Calculated properties

* La2TeI2 (space group No. 166), freestanding sheet, 1-layer-thick film: r2SCAN+D3(BJ) (remark: doubtful: it includes the strain energy of another functional's geometry) heat of formation -1.85 eV atom⁻¹
* (10-10) InScN2 surface (space group No. 166), 5.6 Å thick: DFT-PBE work function φ 4.54 eV
* Mn2STe (space group R3m), (11-20) surface, 4.2 Å film: DFT-PBE maximum site-projected spin moment 4.355 μ_B
* NbTaLi2O6 (space group No. 146): DFT-PBEsol bulk modulus B_0 89 GPa
* (11-20) wurtzite aluminum monophosphide surface (space group No. 186), 5.8 Å thick: PBE+D3 IP 5.67 eV
* Li2AgF4 (space group C2/c), Mg substituting for Li (site 1 of 2), 12.5% Mg: DFT-PBEsol (remark: doubtful: the average over energy may be far from the value at the Fermi level itself, and can even change the other way) DOS near E_F (about ±0.4 eV) 0.359 states/eV per atom
* GaInS2 (space group No. 31): DFT-PBE hole effective mass (harmonic mean over directions) 0.507 m_0
* (10-11) GeBi2S2Te2 surface (space group No. 166), 10.6 Å thick: DFT-PBE avg. NN distance r_NN 2.713 Å, film thickness t from the outermost nuclear positions 11.85 Å, smallest interatomic separation 2.376 Å
* LaNiBN (space group P4/nmm), (100) surface, 7.5 Å film: DFT-PBE DOS near E_F (about ±0.2 eV) 0.519 states/eV per atom
* (010) MoWSi4 surface (space group No. 65), 15.6 Å thick: PET-OMAD-S (machine-learned potential) surface formation energy 2.44 J m⁻²
* ScCuAsCl (space group No. 160), freestanding sheet, 1-layer-thick film: hybrid DFT (HSE06) magnetic moment per atom 0.20 μB per atom
* (001) Al2Ga2SiO8 surface (space group No. 12), 15.0 Å thick: DFT-PBEsol IP 6.68 eV